Computed values

We ran DFT-HSE06 on the complex formed by a substitutional Mn impurity at the Ga site and a substitutional Al impurity at the Ga site in wurtzite gallium(III) nitride (P63mc) (charge 0, spin 2, about Cs symmetry, nucleus: Ga with 4 N at 1.92 to 1.95 Å, 3.22 Å from the atom with the most spin, mean of 2 alike) (remark: the isotropic part lacks core polarization) and found that its ⁶⁹Ga isotropic hyperfine coupling is 14.1 MHz and its Ga-69 dipolar hyperfine constant A_dip (A∥ = A_iso + 2A_dip) is 0.96 MHz.